formula, symmetry, case, theory, remark, result
Ti6CN5, "C2/m, monoclinic", -, optB88-vdW, doubtful: it includes the strain energy of another functional's geometry, formation energy -2.0 eV per atom
RuCoAl2, P21, "(100) surface, 9.3 Å film", LDA, -, E_surf 3.1 J/m²
Sn3Si2GeC6, "Cm, monoclinic", -, PBE, -, average distance from Si to its 4 nearest neighbors 1.965 angstrom; average distance from Ge to its 4 nearest neighbors 2.077 angstrom
Sc4PdPtCd2Zn4, "Cm, monoclinic", -, PBE, doubtful: it includes the strain energy of another functional's geometry, formation energy -0.5 eV per atom